According to optB88-vdW//r2SCAN+rVV10, the reaction O-H* + HfCpCl3 → O-HfCl3* + CpH (HfCpCl3 = trichloro(cyclopentadienyl)hafnium) at a full inhibitor layer of bis(dimethylamino)dimethylsilane (bound by SiMe2(NMe2)2 + H* → SiC4H12N* + C2H7N; 2.1 per nm²), less one molecule per cell, on amorphous SiO2 with 4.1×10¹⁴ OH/cm² (slab cell with a surface area of 1.45 nm²) (remark: not checked against measurements; one patch of a glass that a learned potential made; the reference layer relaxed to a lower form; the slab has a lower form) has an apparent activation energy relative to the separated reactants of 0.55 eV, an energy barrier with respect to the adsorbed state of 1.49 eV, an inhibitor-induced shift in transition-state energy (inhibited minus uninhibited surface, each at its best site) of 0.63 eV, a reaction energy with the products still adsorbed, referenced to the separated reactants of -0.20 eV and a reaction energy to the fully separated products, referenced to the separated reactants of -0.20 eV.